Calculated properties

Crystal & Space group & Method & Result & measured \\
\hline
Fe$_{7}$Ga intermetallic & I4/mmm, #139 & r²SCAN & density 8.07 g/cm³; energy above competing phases 3 meV/atom; cohesive energy 4.50 eV/atom; states at Fermi level 0.52 per eV per atom & - \\
AcGaO3 & Pm-3m & r²SCAN & density 9.33 g/cm³; energy above competing phases -43 meV/atom; cohesive energy 5.94 eV/atom & - \\
yttrium silicide (Y$_{3}$Si) & P4$_{2}$/n, #86 & r²SCAN & density 4.47 g/cm³; energy above competing phases 40 meV/atom; cohesive energy 4.74 eV/atom; states at Fermi level 0.80 per eV per atom & - \\
AsSe$_{2}$ & C2, #5 & r²SCAN+rVV10 & density 4.87 g/cm³; energy above competing phases 15 meV/atom; cohesive energy 2.92 eV/atom & - \\
platinum palladium silicide (Pt$_{2}$PdSi) & Pnma, #62 & r²SCAN & density 14.79 g/cm³; energy above competing phases 36 meV/atom; cohesive energy 5.60 eV/atom; states at Fermi level 0.24 per eV per atom & - \\
MgPt intermetallic & P4/mmm, #123 & r²SCAN-L & density 11.64 g/cm³; states at Fermi level 0.21 per eV per atom & - \\
ZnInSbTe & Pmn2$_{1}$, #31 & r²SCAN+rVV10 & density 5.69 g/cm³; energy above competing phases 28 meV/atom; cohesive energy 2.75 eV/atom & - \\
Rh9(NH3)2(AsS)9 & P21 & rev-vdW-DF2 & density 6.35 g/cm³; energy above competing phases 29 meV/atom & - \\
Sr$_{13}$Nd$_{3}$Al$_{8}$Ta$_{8}$O$_{48}$ & P1, #1 & r²SCAN & density 7.03 g/cm³; energy above competing phases 57 meV/atom & - \\
zirconium lead carbide (Zr$_{4}$Pb$_{2}$C$_{3}$) & R$\bar{3}$m, #166 & r²SCAN & density 8.54 g/cm³; energy above competing phases 55 meV/atom; cohesive energy 6.46 eV/atom; states at Fermi level 0.29 per eV per atom & - \\
CaY$_{3}$CuAu$_{3}$GaSi$_{3}$ & P6$_{3}$/mmc, #194 & r²SCAN & density 7.52 g/cm³; energy above competing phases 49 meV/atom; cohesive energy 4.58 eV/atom; states at Fermi level 0.48 per eV per atom & - \\
indium titanium nitride (InTi$_{3}$N$_{2}$) & P6$_{3}$/mmc, #194 & r²SCAN & density 6.26 g/cm³; energy above competing phases 19 meV/atom; cohesive energy 5.78 eV/atom; states at Fermi level 0.54 per eV per atom & - \\
tantalum tungsten molybdenum nitride (TaW$_{2}$MoN$_{6}$) & Cmcm, #63 & GGA-PBEsol & density 11.12 g/cm³; energy above competing phases 130 meV/atom; states at Fermi level 0.31 per eV per atom & - \\
OsIr$_{2}$ intermetallic & Immm, #71 & r²SCAN+rVV10 & density 22.70 g/cm³; energy above competing phases 1 meV/atom; cohesive energy 7.93 eV/atom; states at Fermi level 0.68 per eV per atom & - \\
Li$_{2}$ZnSiS$_{4}$ & Pc, #7 & r²SCAN & density 2.52 g/cm³; energy above competing phases -26 meV/atom; cohesive energy 3.81 eV/atom & - \\
Li7Ti4O12 & P2/m & r²SCAN+U & density 3.36 g/cm³; energy above competing phases 74 meV/atom; states at Fermi level 0.37 per eV per atom & - \\
beta-TeO$_{3}$ & - & r²SCAN+rVV10 & density 6.42 g/cm³; energy above competing phases -74 meV/atom; cohesive energy 3.78 eV/atom & density 5.07 g/cm³ \\
InAsO$_{4}$ & Pnma, #62 & r²SCAN+rVV10 & density 5.33 g/cm³; energy above competing phases 31 meV/atom; cohesive energy 4.49 eV/atom & - \\
TiPt$_{3}$ intermetallic & P6$_{3}$/mmc, #194 & r²SCAN & density 17.44 g/cm³; energy above competing phases 14 meV/atom; cohesive energy 6.34 eV/atom; states at Fermi level 0.24 per eV per atom & - \\
Te$_{3}$S$_{2}$O$_{15}$ & C2/c, #15 & r²SCAN+D4 & density 4.79 g/cm³; energy above competing phases 42 meV/atom & - \\
Sr$_{2}$FeO$_{3}$F & P4/nmm, #129 & r²SCAN+U & density 5.04 g/cm³; energy above competing phases 3 meV/atom & - \\
Pd$_{21}$PtGe$_{8}$Te$_{6}$ & Cm, #8 & r²SCAN & density 9.89 g/cm³; energy above competing phases 44 meV/atom; cohesive energy 4.22 eV/atom; states at Fermi level 0.30 per eV per atom & - \\
Nb$_{2}$ZnAl$_{7}$ intermetallic & Amm2, #38 & r²SCAN & density 4.67 g/cm³; energy above competing phases 100 meV/atom; cohesive energy 4.23 eV/atom; states at Fermi level 0.48 per eV per atom & - \\
tantalum molybdenum nitride (TaMo$_{35}$N$_{19}$) & Cm, #8 & r²SCAN & density 9.68 g/cm³; energy above competing phases 24 meV/atom; cohesive energy 5.76 eV/atom; states at Fermi level 0.44 per eV per atom & - \\